Calculated properties

Q: What does r2SCAN+rVV10 give for SmBi8 [P-3m1] (remark: 4f moments left out)?
A: The net magnetic moment μ is 0.00 Bohr magnetons per atom.

Task: estimate the HSE06 result for La3Au3BiSb3 [R3m].
Answer: net magnetic moment μ 0.00 Bohr magnetons per atom

Task: estimate the PBEsol result for Mg5Zr2Sb4 [P-4m2].
Answer: net magnetic moment μ 0.00 Bohr magnetons per atom

Q: What does r2SCAN give for MgIr8Al7 [Pm-3m]?
A: The net magnetic moment μ is 0.00 Bohr magnetons per atom.

Q: What does r2SCAN give for SrCaPbMoO6 [Pc]?
A: The net magnetic moment μ is 0.00 Bohr magnetons per atom.

Task: estimate the r2SCAN+U result for BiMn2O5 [Pbam].
Answer: net magnetic moment μ 0.00 Bohr magnetons per atom

Q: What does PBEsol give for ZrMoGe4 [P4/mmm]?
A: The net magnetic moment μ is 0.00 Bohr magnetons per atom.

Q: What does r2SCAN give for CaY3Se4 [Pm-3m]?
A: The net magnetic moment μ is 0.00 Bohr magnetons per atom.